Task: estimate the HSE result for the point defect Co_{Hf} in monoclinic hafnium oxide (space group P21/c) (q = -2, 3 unpaired spins).
Answer: distance from Co to O (the nearest O) 2.05 Å, stretching force constant between Co and O (the nearest O) 2.7 eV/Å², distance from Co to O (the 2nd nearest O) 2.08 Å, stretching force constant between Co and O (the 2nd nearest O) 2.3 eV/Å², distance from Co to O (the 3rd nearest O) 2.15 Å and stretching force constant between Co and O (the 3rd nearest O) 1.0 eV/Å²